Calculated properties

Mg3HgTe4 (space group P-43m) by r2SCAN+D3(BJ) → volume 33.5 Å³ per atom
CoPS (space group Pmn21), +2% uniaxial strain along [100] by optB88-vdW → energy relative to the unstrained cell 3.643 meV/atom, uniaxial stress, positive in tension 4.357 GPa
LiGaC (space group #216) by r2SCAN meta-GGA → density 4.854 g/cm³
ordered Ta$_{1.5}$Nb$_{0.5}$W (space group #123) by r2SCAN meta-GGA → volume 17.2 Å³ per atom
TiWPtCu (space group #47) by r2SCAN meta-GGA → volume 14.5 Å³ per atom
Pt4AsP6N (space group P1) by HSE06 hybrid DFT → energy of formation -0.58 eV per atom
MgCd4O5 (space group I4/m), -2% biaxial strain in the (100) plane by SevenNet-0 (machine-learned potential) → lowest optical phonon at the zone centre (negative if imaginary) 81.62 cm⁻¹
Cu2Ga2SO3 (space group Cm) by DFT-LDA → volume 11.7 Å³ per atom
ordered In$_{0.6}$Al$_{0.4}$As$_{0.4}$Sb$_{0.6}$ (space group #160) by SevenNet-0+D3(BJ) (machine-learned potential) → energy of formation -0.12 eV per atom
Ni3AgN (space group Pm-3m), -3% biaxial strain in the (001) plane by TM → calculated band gap 0.00 eV
Zr$_2$Al (space group #38) by r2SCAN meta-GGA → volume 21.1 Å³ per atom
CaNi$_2$Ga (space group #166) by r2SCAN meta-GGA → resistivity from phonons at 300 K (in the basal plane) 9.531 μΩ cm, resistivity from phonons at 300 K (along c) 57.29 μΩ cm, electron-phonon coupling constant λ 0.366, electrons' mean free path at 300 K 7.874 nm